With r2SCAN meta-GGA, we obtain for V_{O}^{0} in Na2Mo2O7 [P-1, #2] a change of the net moment by a vacancy of 0.00 μB.
Calculations on V_{N}^{0} in Li2ZrN2 [P-3m1, #164] with r2SCAN+rVV10 yield a change of the net moment by a vacancy of 0.00 μB.
Calculations on V_{Cu}^{0} in wurtz-stannite Cu2CdSiS4 with r2SCAN meta-GGA yield a change of the net moment by a vacancy of 0.00 μB.
With r2SCAN meta-GGA, we obtain for V_{Te}^{0} in Sc2GeTe [R-3m, #166] a change of the net moment by a vacancy of 0.00 μB.
Calculations on V_{N}^{0} in Sr2Fe2Ge2N [C2/m, #12] with r2SCAN meta-GGA yield a change of the net moment by a vacancy of 0.00 μB.
Calculations on a neutral S vacancy in AgCuCdSiS4 [Pc] with r2SCAN meta-GGA yield a change of the net moment by a vacancy of 0.00 μB.
Calculations on Vac_{V}^{0} in Mg2VO3 [P-3m1, #164] with r2SCAN+U yield a change of the net moment by a vacancy of 1.04 μB.
Calculations on V_{Se}^{0} in ordered Mg0.5Zn0.5Te0.5Se0.5 [R3m, #160] with r2SCAN+rVV10 yield a change of the net moment by a vacancy of 0.00 μB.
With r2SCAN+rVV10, we obtain for V_{Ru}^{0} in Th4Ru7Sb6 [Im-3m, #229] a change of the net moment by a vacancy of 0.00 μB.
Calculations on V_{Se}^{0} in In2GeSe [I-42d, #122] with r2SCAN+rVV10 yield a change of the net moment by a vacancy of 0.00 μB.
With r2SCAN+rVV10, we obtain for V_{Cd}^{0} in ordered Mg0.2Hg0.4Cd0.4Te [I-4m2, #119] a change of the net moment by a vacancy of 0.00 μB.
With r2SCAN+rVV10, we obtain for a neutral N vacancy in CaSnN2 [Pna21] a change of the net moment by a vacancy of 1 μB.